According to PBEsol, MnFeCo4Ga2 (space group R3m) (+3.6% biaxial strain in the (11-20) plane) has a magnetic moment per atom of 1.2 μB per atom.
At the r2SCAN level, Sr4N2FCl (space group R-3m) shows an E_form of -1.9 eV/atom.
At the PBEsol level, Ti10B5CSi4 (space group Pm) ([100] axis strained uniaxially by -0.5%) shows an average volume per atom of 13 Å3/atom.
According to r2SCAN, Zn2MnSrBaAs2O2 (space group I4mm) (+1% biaxial strain in (001), no Poisson relaxation) has a magnetic moment per atom of 0.5 μB per atom.
At the r2SCAN level, ordered Hf0.25Ti0.75O2 (space group Immm) shows a calculated minimum direct energy gap of 2.533 eV.
According to PET-OMat-S (machine-learned potential), ordered In0.5Ga0.5P (space group P3m1) has an E_form of -0.3 eV/atom.
At the HSE06 level, Ga2Ca3O6 (space group I4/mmm) shows a calculated bandgap of 3.3 eV.
At the r²SCAN+rVV10 level, C3H3N7S3 (space group P-1) (under 4.5 GPa pressure) shows an electron effective mass of 0.80 m_e.